Relaxed structures from a DFT study of an ordered monolayer of the carboxylic acid C12H24O3 (R-COOH → RCOO* + ½ H2, R = 11-hydroxyundecyl) on bare NiAl(110)

They can include metastable forms, forms that only their symmetry keeps from distorting, and reference structures, such as a clean host or a free molecule. Many lattices were held, and may come from another functional. Learned potentials proposed many of the starting structures, and made any amorphous part.

A slab (8 Al, 12 C, 23 H, 8 Ni and 3 O atoms), relaxed in rev-vdW-DF2 with the first 8 atoms held:
54
Lattice="5.7149 0 0 0 4.0411 0 0 0 42" pbc="T T F"
Al 1.429 0 1
Al 4.286 0 1
Ni 0 2.021 1
Ni 2.857 2.021 1
Ni 0 0 3.021
Ni 2.857 0 3.021
Al 1.429 2.021 3.021
Al 4.286 2.021 3.021
Al 1.438 4.039 5.02
Al 4.279 4.039 5.006
Ni 2.86 2.02 5.056
Ni 5.712 2.018 5.091
Ni 2.881 4.031 6.907
Ni 5.698 4.036 6.851
Al 1.449 2.002 7.304
Al 4.277 2.004 7.385
O 1.166 2.105 9.173
O 4.623 2.111 9.267
C 0.062 2.23 9.809
H 1.857 3.863 11.099
C 0.131 2.577 11.276
H 5.08 3.354 11.456
H 2.243 2.213 11.557
C 1.517 3.026 11.737
H 5.5 1.693 11.849
H 3.331 0.605 13.021
C 1.544 3.443 13.207
H 0.844 0.244 13.371
H 3.629 2.988 13.558
C 2.941 3.846 13.682
H 1.168 2.614 13.84
H 4.813 1.423 14.937
C 2.983 0.283 15.133
H 2.314 1.157 15.252
H 5.052 3.81 15.511
C 4.389 0.65 15.61
H 2.568 3.536 15.791
H 0.564 2.268 16.845
C 4.432 1.16 17.051
H 3.782 2.05 17.146
H 0.777 0.618 17.436
C 0.128 1.51 17.526
H 3.998 0.397 17.726
H 2.048 3.107 18.704
C 0.179 2.034 18.962
H 5.248 2.927 19.055
H 2.247 1.477 19.362
C 1.604 2.375 19.405
H 5.452 1.283 19.644
C 1.672 2.958 20.805
H 1.076 3.887 20.86
O 3.056 3.223 21.122
H 1.242 2.248 21.541
H 3.099 3.959 21.759

A slab (8 Al, 12 C, 23 H, 8 Ni and 3 O atoms), relaxed in rev-vdW-DF2 with the first 8 atoms held:
54
Lattice="-2.8575 4.0411 0 -2.8575 -4.0411 0 0 0 42" pbc="T T F"
Ni -2.857 -2.02 1
Al -4.286 0 1
Al -1.429 0 1
Ni -2.857 2.021 1
Al -1.429 -2.021 3.021
Ni -2.857 0 3.021
Ni 0 0 3.021
Al -1.429 2.021 3.021
Ni -2.86 -2.014 5.038
Al -4.289 0.007 5.009
Al -1.426 0.005 5.017
Ni -2.855 2.025 5.135
Ni -2.85 -3.995 6.893
Ni -2.866 -0.013 6.882
Al -4.277 -1.995 7.385
Al -1.437 -1.983 7.354
O -3.99 1.921 9.225
O -1.729 1.895 9.264
C -2.873 1.728 9.819
H -4.908 0.415 11.108
H -2.377 0.214 11.17
C -2.9 1.19 11.225
C -4.299 1.014 11.809
H -1.947 -2.046 11.873
H -2.26 1.829 11.861
H -3.775 -0.636 13.107
H -0.583 -0.413 13.093
C -4.273 0.352 13.186
C -2.807 -3.872 13.791
H -3.298 -2.883 13.886
H -3.645 0.946 13.879
H -1.962 -1.273 15.064
H -2.303 2.533 15.062
C -2.791 3.524 15.156
C -1.325 -0.695 15.763
H -5.013 0.063 15.854
H -1.811 0.297 15.859
H -3.334 -2.145 17.029
H -3.68 1.667 17.031
C -1.311 -1.384 17.126
C -2.704 -1.562 17.729
H -0.676 -0.805 17.825
H -3.195 -0.573 17.821
H -5.038 0.816 19.011
H -1.858 1.008 18.953
C -2.695 -2.247 19.096
C -1.242 1.587 19.665
H -2.099 -1.645 19.805
H -4.592 -1.471 19.79
H -0.676 -0.093 20.904
C -1.229 0.858 21.002
O -2.544 0.481 21.452
H -3.025 1.29 21.707
H -3.569 -2.576 21.768

A slab (8 Al, 12 C, 23 H, 8 Ni and 3 O atoms), relaxed in rev-vdW-DF2 with the first 8 atoms held:
54
Lattice="-2.8575 4.0411 0 -2.8575 -4.0411 0 0 0 42" pbc="T T F"
Ni -2.857 -2.02 1
Al -4.286 0 1
Al -1.429 0 1
Ni -2.857 2.021 1
Al -1.429 -2.021 3.021
Ni -2.857 0 3.021
Ni 0 0 3.021
Al -1.429 2.021 3.021
Al -4.287 -0.001 5.011
Al -1.431 0 5.016
Ni -2.861 2.02 5.038
Ni -2.856 -2.022 5.134
Ni -2.866 0.028 6.89
Ni -2.854 4.01 6.887
Al -1.438 2.018 7.347
Al -4.282 2.025 7.39
O -4 -2.063 9.216
O -1.738 -2.03 9.278
C -2.885 -2.077 9.847
H -2.993 3.702 11.108
C -2.956 -2.215 11.34
H -3.992 -2.004 11.635
C -2.571 -3.632 11.807
H -2.294 -1.469 11.813
H -4.331 0.296 11.759
H -3.06 2.035 13.082
C -0.237 0.154 13.222
H -1.338 0.269 13.214
C -2.748 2.824 13.797
H -2.718 -3.1 13.905
H -4.509 -1.316 13.899
H -1.652 -1.375 15.041
H -3.371 0.408 15.025
C -3.412 2.567 15.15
C -3.087 1.2 15.746
H -1.992 1.106 15.88
H -3.11 3.359 15.863
H -4.882 1.037 16.942
H -3.739 -1.214 16.965
C -3.787 0.945 17.08
C -3.466 -0.418 17.687
H -2.373 -0.508 17.835
H -3.509 1.74 17.798
H -5.273 -0.581 18.87
H -1.259 1.205 18.889
C -4.179 -0.672 19.014
C -3.853 -2.039 19.61
H -3.902 0.119 19.735
H -2.767 -2.118 19.792
H -2.828 1.86 20.755
C -1.738 1.739 20.905
O -1.428 0.395 21.335
H -4.287 -1.568 21.677
H -1.955 0.197 22.129

A slab (20 Al, 24 C, 46 H, 20 Ni and 6 O atoms), relaxed in rev-vdW-DF2 with the first 20 atoms held:
116
Lattice="2.8575 8.0821 0 -5.7149 4.0411 0 0 0 42" pbc="T T F"
Ni -2.857 2.021 1
Ni 0 2.021 1
Al -4.286 4.041 1
Al -1.429 4.041 1
Al 1.429 4.041 1
Ni -2.857 6.062 1
Ni 0 6.062 1
Al -1.429 8.082 1
Al 1.429 8.082 1
Ni -2.858 10.103 1
Ni 0 0 3.021
Al -1.429 2.021 3.021
Ni -2.857 4.041 3.021
Ni 0 4.041 3.021
Al -4.286 6.062 3.021
Al -1.429 6.062 3.021
Al 1.429 6.062 3.021
Ni -2.857 8.082 3.021
Ni 0 8.082 3.021
Al -1.429 10.103 3.021
Ni -0.008 2.014 5.019
Al -4.3 4.04 5.012
Al -1.423 4.038 5.034
Ni -2.853 6.064 5.024
Al -4.28 8.076 5.009
Al -1.436 8.079 5.035
Al 1.436 8.082 5.02
Ni -2.865 2.026 5.123
Ni 0.015 6.054 5.129
Ni -2.861 10.101 5.078
Ni 0.035 4.01 6.896
Ni -2.884 4.051 6.877
Ni -2.888 8.08 6.93
Ni 0.022 8.082 6.882
Ni 2.851 8.069 6.928
Al -4.293 6.045 7.193
Al -1.463 6.047 7.312
Al -1.393 2.01 7.392
Al 1.437 6.057 7.425
Al -1.445 10.069 7.369
O -1.189 5.999 9.178
O -1.11 10.23 9.233
O -1.715 2.296 9.259
O 1.061 6.168 9.3
C -2.862 2.432 9.814
C -0.102 6.185 9.833
H -3.883 4.86 10.595
H -1.476 8.224 10.849
H -5.018 3.584 11.037
C -2.938 3.008 11.205
C -4.06 4.05 11.329
C -0.24 6.507 11.298
H -2.386 6.795 11.306
H -1.953 3.433 11.456
H 0.687 7.005 11.628
C -1.48 7.373 11.556
H -0.303 5.553 11.86
H -0.265 10.257 11.912
H 0.538 2.42 12.167
H -2.666 9.682 12.427
H -0.547 1.1 12.61
C -4.162 4.634 12.737
C 0.405 1.593 12.892
H -3.693 8.332 12.913
H -3.208 5.127 13.01
C -1.573 7.9 12.983
C -2.751 8.859 13.164
H -0.632 8.419 13.257
H -4.295 3.811 13.468
H -1.664 7.057 13.696
H -0.743 3.987 13.792
H 1.843 7.223 14.037
H -1.817 2.649 14.216
C 0.291 2.155 14.311
C -0.865 3.14 14.498
H 0.766 5.896 14.489
H -4.473 6.693 14.585
C -2.845 9.437 14.573
C 1.723 6.388 14.755
H -1.888 9.931 14.832
H 0.173 1.317 15.026
H -2.96 8.61 15.301
H -1.982 5.526 15.399
H 0.613 8.781 15.635
H -3.081 4.206 15.81
C -0.978 3.685 15.924
C -2.124 4.682 16.102
H -0.469 7.451 16.056
H -0.025 4.169 16.213
C 1.627 6.945 16.175
C 0.482 7.94 16.345
H 2.584 7.425 16.456
H -1.11 2.841 16.629
H 1.493 6.108 16.888
H -3.069 7.156 16.977
H -0.767 10.291 17.239
H -4.296 5.932 17.344
C -2.241 5.231 17.525
H -1.769 8.871 17.544
C -3.31 6.319 17.658
H -1.26 5.64 17.836
C 0.341 8.492 17.764
C -0.872 9.411 17.901
H 1.268 9.022 18.056
H -2.463 4.4 18.221
H 0.246 7.647 18.474
C -3.409 6.865 19.072
O -4.196 8.088 19.061
H -3.095 9.872 19.205
C -1.145 9.881 19.325
O -2.413 10.539 19.444
H -2.399 7.087 19.467
H -3.245 2.531 19.652
H -3.879 6.121 19.738
H 1.073 4.132 19.923
H -1.085 9.021 20.023

A slab (20 Al, 24 C, 46 H, 20 Ni and 6 O atoms), relaxed in rev-vdW-DF2 with the first 20 atoms held:
116
Lattice="-8.5724 8.0821 0 -2.8575 -4.0411 0 0 0 42" pbc="T T F"
Ni -2.857 -2.02 1
Al -4.286 0 1
Al -1.429 0 1
Ni -8.572 2.021 1
Ni -5.715 2.021 1
Ni -2.858 2.021 1
Al -10.001 4.041 1
Al -7.144 4.041 1
Al -4.286 4.041 1
Ni -8.572 6.062 1
Al -4.286 -2.021 3.021
Al -1.429 -2.021 3.021
Ni -5.715 0 3.021
Ni -2.857 0 3.021
Ni 0 0 3.021
Al -7.144 2.021 3.021
Al -4.286 2.021 3.021
Ni -8.572 4.041 3.021
Ni -5.715 4.041 3.021
Al -7.144 6.062 3.021
Ni -2.836 -2.018 5.032
Al -4.273 0 5.011
Al -1.428 0.004 5.026
Ni -8.579 2.015 5.026
Ni -2.865 2.02 5.026
Al -9.995 4.037 5.049
Al -7.154 4.038 5.008
Al -4.298 4.043 5.057
Ni -5.737 2.022 5.152
Ni -8.562 6.057 5.159
Ni -5.661 -0.008 6.886
Ni -2.855 0.005 6.931
Ni -0.013 0.012 6.91
Ni -8.53 3.992 6.93
Ni -5.799 4.077 6.92
Al -4.278 -2.021 7.18
Al -1.456 -2.042 7.346
Al -4.251 2.074 7.278
Al -7.156 1.986 7.461
Al -7.144 6.08 7.466
O -4.496 2.034 9.131
O -9.795 6.084 9.217
O -6.717 1.689 9.323
O -7.538 6.159 9.34
C -5.525 1.653 9.793
C -8.7 6.169 9.879
H -5.114 -0.06 10.871
H -3.259 1.772 11.028
C -5.258 1.012 11.13
C -8.824 6.317 11.37
H -8.813 2.522 11.602
H -9.85 6.017 11.634
H -8.754 7.405 11.581
H -7.522 4.609 11.676
H -6.161 1.062 11.757
C -3.997 1.546 11.815
C -7.782 5.549 12.195
H -3.13 -0.368 12.31
H -4.227 2.509 12.311
H -4.232 -2.627 12.498
C -9.365 2.282 12.529
C -3.343 0.594 12.815
H -9.647 3.248 12.994
H -5.266 4.614 12.986
H -8.262 5.25 13.145
H -6.637 2.608 13.244
C -2.041 1.189 13.356
C -8.482 1.49 13.495
H -4.028 0.36 13.651
H -5.118 -1.873 13.826
H -1.052 -0.664 13.9
H -2.218 -2.827 13.968
C -7.288 2.251 14.065
H -6.248 5.174 14.34
C -1.287 0.315 14.357
H -6.162 0.465 14.539
H -7.646 3.164 14.578
C -2.857 -3.062 14.844
H -4.57 2.398 14.769
C -6.473 1.403 15.043
H -1.939 0.096 15.223
H -3.106 -2.082 15.297
H -10.336 3.229 15.378
H -8.74 5.179 15.464
C -5.238 2.107 15.602
C -10.625 4.191 15.844
H -7.122 1.086 15.883
H -4.172 0.297 16.114
H -5.54 3.056 16.083
H -2.576 2.258 16.298
C -9.372 4.913 16.334
C -4.461 1.249 16.602
H -11.259 3.934 16.713
H -6.646 5.025 16.823
H -9.659 5.877 16.799
H -8.29 3.12 16.889
C -3.211 1.939 17.147
C -8.539 4.105 17.329
H -5.127 0.967 17.439
H -2.096 0.119 17.555
H -3.407 -1.925 17.732
H -3.505 2.865 17.676
C -7.249 4.819 17.728
C -2.394 1.045 18.082
H -9.154 3.898 18.226
H -7.491 5.802 18.175
H -6.187 3.012 18.288
C -3.998 -2.309 18.586
C -6.393 4.014 18.698
H -3.007 0.734 18.947
O -5.098 4.6 18.922
H -4.268 -1.445 19.223
O -3.222 -3.266 19.338
H -8.083 1.44 19.32
H -6.927 3.876 19.661
H -2.501 -2.787 19.786

A slab (20 Al, 24 C, 46 H, 20 Ni and 6 O atoms), relaxed in rev-vdW-DF2 with the first 20 atoms held:
116
Lattice="2.8575 8.0821 0 -5.7149 4.0411 0 0 0 42" pbc="T T F"
Ni -2.857 2.021 1
Ni 0 2.021 1
Al -4.286 4.041 1
Al -1.429 4.041 1
Al 1.429 4.041 1
Ni -2.857 6.062 1
Ni 0 6.062 1
Al -1.429 8.082 1
Al 1.429 8.082 1
Ni -2.858 10.103 1
Ni 0 0 3.021
Al -1.429 2.021 3.021
Ni -2.857 4.041 3.021
Ni 0 4.041 3.021
Al -4.286 6.062 3.021
Al -1.429 6.062 3.021
Al 1.429 6.062 3.021
Ni -2.857 8.082 3.021
Ni 0 8.082 3.021
Al -1.429 10.103 3.021
Ni -2.874 2.038 5.003
Ni -0.008 2.056 5.043
Al -4.301 4.058 4.998
Ni -2.835 6.066 5.028
Al -1.417 8.098 5.014
Al 1.43 8.094 5.031
Al -1.418 4.06 5.079
Al 1.414 4.063 5.054
Ni 0.002 6.07 5.169
Ni -2.845 10.123 5.15
Ni -2.961 4.018 6.904
Ni -5.687 4.105 6.93
Ni -2.808 8.109 6.893
Ni -0.021 8.118 6.935
Ni 0.018 4.073 7.039
Al -1.475 2.012 7.132
Al -4.257 6.08 7.132
Al -1.465 6.13 7.35
Al 1.461 6.145 7.347
Al -1.407 10.117 7.543
O -0.27 3.849 9.005
O -1.469 5.753 9.182
O 1.663 6 9.222
O -1.803 9.976 9.422
C -1.012 4.643 9.658
C -2.983 9.896 9.916
H -1.998 2.256 10.38
H -3.95 7.598 10.81
C -1.464 4.24 11.032
H -0.43 2.341 11.186
C -1.463 2.727 11.225
H -2.476 4.655 11.172
H -2.286 7.557 11.408
C -3.162 9.551 11.373
C -3.275 8.019 11.579
H 1.626 5.996 11.72
H -0.818 4.743 11.779
H 0.189 8.417 11.848
H -2.313 9.948 11.953
H -4.325 5.634 12.429
C -2.138 2.318 12.524
H -3.173 2.711 12.535
H 1.727 8.5 12.722
C 0.689 8.888 12.719
C -3.808 7.667 12.975
H 0.882 4.03 13.08
H -2.789 5.782 13.292
C -3.827 6.162 13.267
H -1.628 2.792 13.386
H -0.489 6.466 13.391
H -3.204 8.18 13.749
H -4.995 3.754 14.011
C -0.015 8.48 14.008
H -1.057 8.852 13.989
H 1.03 6.61 14.287
C -0.015 6.976 14.254
H 0.14 2.116 14.549
C -4.53 5.792 14.578
H -3.483 3.925 14.908
C -4.528 4.287 14.864
H -1.167 4.551 14.925
H 0.467 8.989 14.867
H -4.047 6.323 15.421
C -0.735 6.576 15.539
H -1.785 6.922 15.494
H -2.838 9.944 15.55
H 0.347 4.726 15.815
C -0.705 5.071 15.788
H 2.271 8.281 16.107
C -5.252 3.89 16.155
H -1.871 2.633 16.391
H -0.28 7.108 16.396
C -2.375 10.464 16.412
H -1.329 10.105 16.454
H -4.788 4.421 17.011
H -3.581 8.035 17.026
C -1.414 4.638 17.07
H -2.462 4.992 17.057
H -0.329 2.771 17.262
C -1.379 3.12 17.254
H 1.572 6.364 17.666
C -3.099 10.039 17.693
H -0.945 5.138 17.939
H -2.049 8.154 17.916
C -3.089 8.521 17.889
C -2.062 2.646 18.527
H 1.6 8.93 18.46
H -3.104 3.005 18.567
O 0.706 9.293 18.607
H -2.62 10.527 18.565
O -3.911 6.639 19.134
H 0.899 4.492 19.2
C -3.806 8.08 19.153
H -1.538 3.051 19.417
H -4.189 6.339 20.018
H -3.242 8.412 20.045
